Simulation summary

We ran r²SCAN on a Sb-for-Ge substitution in magnesium copper aluminum germanide (Mg3CuAl3Ge2) (P31m, no. 157) (1 in 6) and found that its lattice constant a is 6.745 Å, its lattice constant c is 4.041 Å, its mean distance from the doped site to its 9 nearest neighbours is 2.909 Å and its change in volume per atom is 2.703 %.
We ran r²SCAN on ordered Cd0.25Mg0.125Hg0.375Zn0.25S (C2, no. 5) and found that its density is 5.426 g/cm³, its mean distance to the nearest neighbour is 2.414 Å, its lattice constant a is 8.142 Å, its lattice constant b is 11.43 Å, its lattice constant c is 8.141 Å and its β of the conventional cell is 90.03 °.
When Zn3Cd2S4Se (P1) is calculated with Stillinger-Weber (force field), the volume is 22.4 Å³ per atom.
When Zr substituting for Sc in ScRh2Pt (P4/mmm) (1 in 8) is calculated with HSE, the density of states within about 0.4 eV of the Fermi level is 0.584 states/eV per atom.
We ran HSE06+D3(BJ) on a Bi-for-Te substitution in ordered HfS1.75Te0.25 (Pm, no. 6) (1 in 4) (remark: doubtful) and found that its theoretical widest gap near the Fermi level is 0.265 eV.
We ran GGA-PBEsol on the (11-20) surface of intermetallic Pt3Ni5 (R3m, no. 160) (5.3 Å film) and found that its mean distance to the nearest neighbour is 2.419 Å, its distance between the film's outermost nuclei is 4.078 Å and its shortest distance between two atoms is 2.321 Å.
We ran PET-OMAD-S (machine-learned potential) on intermetallic AgCu3Al2 (P3m1, no. 156) and found that its elastic constant C44 is 38.44 GPa, its Poisson's ratio (Hill average) is 0.344, its longitudinal speed of sound in a polycrystal is 4.980 km/s, its transverse speed of sound in a polycrystal is 2.426 km/s and its elastic Debye temperature is 340.2 K.
We ran PET-OMat-S (machine-learned potential) on Sn substituting for In (next to 3 As and 1 P) in In2Ga3PAs4 (Cm) (1 in 6) and found that its substitution energy is 0.52 eV.